DFT results

Formula  System  Theory  Remark  ¹⁷O C_Q [MHz]  Asymmetry ηQ of the quadrupole coupling tensor
amorphous InGaZnO4 cooled from the melt at 3 K/ps  O atom (bonded to 1 In, 1 Ga and 1 Zn; to 2 In, 1 Ga and 1 Zn without the defect; 1.60 Å from the defect) at interstitial H (charge -1; as a hydroxyl; nearest metals Ga at 2.3 Å, Zn at 2.5 Å, Zn at 2.6 Å, In at 3.0 Å and Zn at 3.1 Å)  DFT (r2SCAN)  such values missed their lab check; a learned potential made the glass; it may ionize in a larger cell; metals trap two of the electrons, and in HSE06 such forms are almost never as stable as charge +1; the sign means little, as η is near 1  -3.67  0.96